- aluminum oxide (R-3), uniaxially strained by -1% along [0001]: PBE+D3(BJ) static dielectric constant 9.6 [measured: unstrained Al2O3 (corundum, R-3c): static permittivity = 9.9]